Computed values

| formula | system | theory | remark | result |
|---|---|---|---|---|
| alpha-Al2O3 | zinc–vacancy defect pair (ZnAl–VAl), spin-3/2 center with charge -1 and roughly C1 symmetry | DD-PBE0 on HSE06 geometries | the ground state is unsure | total spin-up minus spin-down population of the Al atoms -0.04 electrons; total spin-up minus spin-down population of the O atoms 3.01 electrons; total spin-up minus spin-down population of the Zn atoms 0.03 electrons |
| w-AlN | hafnium–hydrogen defect pair (Hf_Al–H_i), spin-1/2 center with charge -1 and roughly C1 symmetry | HSE | - | total spin-up minus spin-down population of the Al atoms 0.37 electrons; total spin-up minus spin-down population of the H atoms 0.00 electrons; total spin-up minus spin-down population of the Hf atoms 0.31 electrons; total spin-up minus spin-down population of the N atoms 0.32 electrons |